Calculated properties

Compound; Case; Theory; Remark; Result
N occupying the oxygen site in a-Ga2O3; at an O site originally bonded to Ga at 1.82 Å, Ga at 1.87 Å, Ga at 2.16 Å, Fermi level at the conduction band minimum, against ½N2 and ½O2; HSE06 (relaxed in HSE06); "a learned potential made the glass; not checked against measurements, and a related check on crystals missed; one site in one model"; "E_f (q = +1) 6.18 eV; E_f (q = 0) 4.64 eV; E_f (q = -1) 2.82 eV"
SiH2Cl surface species on the silicon termination of C54-TiSi2(111) with N(CH3)2 preadsorbed at an areal density of 3.7 nm⁻²; 1.36 nm² cell; rev-vdW-DF2; "this method missed its lab check on clean surfaces; the layer rearranges into a higher form than its reference, and a lower one may exist"; "E_form (ref. SiH4(g), HCl(g), H2(g)) -0.81 eV; E_ads − E_ads(clean surface), positive if weaker 0.54 eV"
adsorbed SiFCH3 on Ni/Si-terminated NiSi(111); -; RPBE//rev-vdW-DF2; the same calculation in rev-vdW-DF2 missed its lab check; ΔEf [CH4(g)/SiH4(g)/HF(g)/H2(g) reference] -1.18 eV
oxygen interstitial (O_i) in a-In-Ga-Zn-O with In:Ga:Zn = 5:1:3; at a site where it rests at charge 0 as a peroxide ion, with O bonded to In at 2.17 Å, In at 2.21 Å, and O bonded to Zn at 2.00 Å, Zn at 2.07 Å, Zn at 2.19 Å, Fermi level at the conduction band minimum, against ½O2; HSE; "a learned potential made the glass; not checked against measurements, and a related check on crystals missed; one site in one model"; "E_f (q = 0) 0.83 eV; E_f (q = -2) -1.01 eV"
SiHI2 on the Si-terminated IrSi(011) surface (axes b < a < c); -; RPBE//rev-vdW-DF2; "the same calculation in rev-vdW-DF2 missed its lab check; some starts fell apart, so it may be short-lived"; E_form (ref. HI(g), SiH4(g), H2(g)) -2.31 eV
Ni(CH3CH(CH3)NCHCHNC(CH3)CH3)(ads) on NiAl(110) (Al/Ni-terminated); -; optB88-vdW//rev-vdW-DF2; the same calculation in rev-vdW-DF2 missed its lab check; formation energy taking Ni(s), CH4(g), NH3(g) and H2(g) as the reference states 7.01 eV
one added water molecule (whole or as two hydroxyls) in amorphous In-Ga oxide (In:Ga = 1:1); at a site beside a void where it rests at charge 0 as two hydroxyls, with O bonded to Ga at 1.87 Å, In at 2.08 Å, and O bonded to Ga at 2.03 Å, In at 2.17 Å, Fermi level at the conduction band minimum, against water vapour; HSE; "a learned potential made the glass; not checked against measurements, and a related check on crystals missed; without dispersion; one site in one model"; E_f (q = 0) -0.57 eV
NCO/Cu(111) adsorption system; -; RPBE//rev-vdW-DF2; the same calculation in rev-vdW-DF2 missed its lab check; ΔEf [NH3(g)/CH4(g)/H2O(g)/H2(g) reference] 2.84 eV
V_O near the a-HfO2/a-InGaZn4O7 interface; 5.1 Å into the amorphous InGaZn4O7 from interface 2, at a site bonded to 2 Ga + 2 Zn, Fermi level at the VBM of amorphous InGaZn4O7, against O2 molecules; HSE; "one site in one model; the defect moves or rebonds away from this site; a lower structure may be missing; not checked against measurements"; E_f (q = +2) -1.98 eV
SiH3 adsorbed on Ru(0001); -; optB88-vdW//rev-vdW-DF2; the same calculation in rev-vdW-DF2 missed its lab check; ΔEf [SiH4(g)/H2(g) reference] -2.37 eV
Ta(NH)Cl5_ad on N-term. ε-TaN(10-11); -; rev-vdW-DF2; this method missed its lab check; formation energy taking Ta(s), HCl(g), NH3(g) and H2(g) as the reference states -8.54 eV
fluorine interstitial (F_i) in a-In-Ga-Zn-O with In:Ga:Zn = 5:1:6; at a site where it rests at charge -1 as a fluoride ion, with F bonded to Ga at 1.98 Å, Zn at 2.30 Å, Fermi level at the conduction band minimum, against ½F2; DD-PBE0; "a learned potential made the glass; not checked against measurements; one site in one model"; E_f (q = -1) -3.31 eV
N dopant at the O site of amorphous In-Ga-O with cation ratio In:Ga = 3:1; at an O site originally bonded to Ga at 1.97 Å, In at 2.12 Å, In at 2.19 Å, In at 2.32 Å, Fermi level at the conduction band minimum, against ½N2 and ½O2; HSE; "a learned potential made the glass; not checked against measurements, and a related check on crystals missed; one site in one model"; "E_f (q = +1) 5.28 eV; E_f (q = -1) 4.64 eV"
Al(CH3CH(CH2)CH3)2/Al3Ti(110) (Al-terminated); -; optB88-vdW//rev-vdW-DF2; "the same calculation in rev-vdW-DF2 missed its lab check; some starts fell apart, so it may be short-lived"; ΔEf (vs. Al(s), CH4(g), H2(g)) 3.85 eV
Cl dopant at the O site of amorphous In-Ga-O with cation ratio In:Ga = 1:2; at an O site originally bonded to Ga at 1.86 Å, Ga at 1.87 Å, Ga at 2.06 Å, Fermi level at the conduction band minimum, against ½Cl2 and ½O2; HISS; "a learned potential made the glass; not checked against measurements; one site in one model; includes a lasting rearrangement of the glass"; "E_f (q = +1) 1.87 eV; E_f (q = -1) 3.11 eV"
SiF2N(CH3)2 adsorbed on the Si-terminated NbSi2(10-12) surface; -; optB88-vdW//rev-vdW-DF2; the same calculation in rev-vdW-DF2 missed its lab check; E_form relative to CH4, NH3, SiH4, HF and H2 gases -2.83 eV
SiH3 adsorbed on Mo(111); -; RPBE//rev-vdW-DF2; the same calculation in rev-vdW-DF2 missed its lab check; ΔEf [SiH4(g)/H2(g) reference] -2.06 eV
substitutional N at the O site in low-density amorphous InGaZnO4 (ρ = 4.75 g/cm³); at an O site originally bonded to Ga at 1.81 Å, In at 2.05 Å, In at 2.21 Å, Fermi level at the conduction band minimum, against ½N2 and ½O2; HSE; "a learned potential made the glass; not checked against measurements, and a related check on crystals missed; a single hole may be bound too weakly; one site in one model; may include the glass's own relaxation"; E_f (q = 0) 4.50 eV
O interstitial near the amorphous Al2O3/amorphous InGaZn4O7 interface; 5.4 Å into the amorphous Al2O3 from interface 2, bonded to 1 O at charge +2, bonded to 4 Al at charge -2, Fermi level at the VBM of amorphous InGaZn4O7, against O2 molecules; HSE; "one site in one model; its depth differs with its charge; not checked against measurements"; E_f (q = -1) 3.57 eV
CCHCHCHCC/Ir(211) adsorption system; -; r2SCAN+rVV10//rev-vdW-DF2; the same calculation in rev-vdW-DF2 missed its lab check; ΔEf [CH4(g)/H2(g) reference] 6.24 eV
vacant O site in amorphous In–Ga oxide (In:Ga = 1:5); mean over sites, Fermi level at the conduction band minimum, against ½O2; HSE; "a learned potential made the glass; not checked against measurements"; "E_f (q = +2) 4.25 eV; E_f (q = 0) 3.86 eV"
interstitial H near the interface of amorphous Al2O3 on amorphous InGaZnO4; 5.2 Å into the amorphous Al2O3 from interface 2, bonded to 1 O at charge +1, bonded to 3 Al at charge -1, Fermi level at the VBM of amorphous InGaZnO4, against H2 molecules; HSE; "one site in one model; its depth differs with its charge; not checked against measurements"; E_f (q = -1) 4.66 eV
SiCl2F* on tetragonal MoSi2(110) (Mo/Si termination); -; rev-vdW-DF2; this method missed its lab check; ΔEf [HF(g)/SiH4(g)/HCl(g)/H2(g) reference] -4.35 eV
Al(CH3)2ClF on Al-terminated γ-TiAl(110); -; RPBE//rev-vdW-DF2; the same calculation in rev-vdW-DF2 missed its lab check; energy of formation from Al(s), CH4(g), HCl(g), HF(g) and H2(g) -2.09 eV
CH2 on the Si-terminated PtSi(011) surface (axes b < a < c); -; optB88-vdW//rev-vdW-DF2; the same calculation in rev-vdW-DF2 missed its lab check; ΔEf [CH4(g)/H2(g) reference] 0.95 eV
F on O's site in amorphous In-Ga-Zn oxide (In:Ga:Zn = 1:3:2); at an O site originally bonded to Ga at 1.87 Å, Ga at 1.87 Å, Ga at 1.88 Å, Fermi level at the conduction band minimum, against ½F2 and ½O2; HSE; "a learned potential made the glass; not checked against measurements; one site in one model"; "E_f (q = +1) 0.50 eV; E_f (q = -1) 1.59 eV"
single N-for-O substitution in an amorphous oxide with cation composition In:Ga:Zn = 1:4:1; at an O site originally bonded to Ga at 1.85 Å, Ga at 1.90 Å, Ga at 2.13 Å, Zn at 2.20 Å, Fermi level at the conduction band minimum, against ½N2 and ½O2; HISS; "a learned potential made the glass; not checked against measurements, and a related check on crystals missed; a single hole may be bound too weakly; one site in one model"; E_f (q = 0) 4.74 eV
Ni-terminated δ-Ni2Si(100) (axes b < a < c) with adsorbed cyclo[C(CH2CH3)(SiCl)CHCHCHCH]; -; r2SCAN+rVV10//rev-vdW-DF2; the same calculation in rev-vdW-DF2 missed its lab check; ΔEf [CH4(g)/SiH4(g)/HCl(g)/H2(g) reference] 4.57 eV
interstitial molecular N2 in amorphous In-Ga-Zn-O with In:Ga:Zn of 2:1:1; mean over sites beside voids, Fermi level at the conduction band minimum, against N2 gas; r²SCAN; "a learned potential made the glass; not checked against measurements; without dispersion"; E_f (q = 0) 0.95 eV
an O vacancy holding one H in amorphous Ga-Zn oxide (Ga:Zn = 1:2); mean over 4 sites with 2 Ga + 1 Zn around the site, Fermi level at the conduction band minimum, against ½O2 and ½H2; HSE; "a learned potential made the glass; not checked against measurements"; E_f (q = +1) 3.76 eV
one added water molecule (whole or as two hydroxyls) in amorphous Ga-Zn oxide (Ga:Zn = 5:1); at a site beside a void where it rests at charge 0 as two hydroxyls, with O bonded to Ga at 1.93 Å, Ga at 2.10 Å, and O bonded to Ga at 1.90 Å, Ga at 1.97 Å, Fermi level at the conduction band minimum, against water vapour; DD-PBE0; "a learned potential made the glass; not checked against measurements, and a related check on crystals missed; without dispersion; one site in one model"; E_f (q = 0) 0.15 eV
an interstitial O2 molecule in amorphous In-Ga-Zn oxide (In:Ga:Zn = 2:1:2); at a site beside a void where it rests at charge 0 as a triplet O2 molecule, with O bonded to Zn at 2.36 Å, and O bonded to no metal, Fermi level at the conduction band minimum, against O2 gas; HISS; "a learned potential made the glass; not checked against measurements, and a related check on crystals missed; without dispersion; one site in one model"; "E_f (q = 0) 1.34 eV; E_f (q = -1) 0.55 eV; E_f (q = -2) -0.11 eV"